Calculated properties

| compound | space group | case | method | remark | result |
|---|---|---|---|---|---|
| ordered ZnGe0.5Si0.5N2 | I-4 | Al_Zn, at (0, 0, 0), Wyckoff 2a | r2SCAN with HSE06 band edges | - | (0/+) charge transition level above the VBM 3.96 eV; (0/+) charge transition level below the CBM 0.04 eV |
| (110) TaRhO4 surface | I41md | 2 O termination above RhTa | r²SCAN | - | surface formation energy 1.56 J m-2 |
| chalcopyrite copper aluminum sulfide | I-42d | F_S | r2SCAN with HSE06 band edges | further charges may be stable | (−/+) charge transition level above the VBM 2.16 eV; (−/+) charge transition level below the CBM 0.99 eV |
| (100) ordered Cd0.25Zn0.75S surface | P-43m | a half layer of Zn termination above 2 S | r²SCAN | - | surface formation energy 0.70 J m-2 |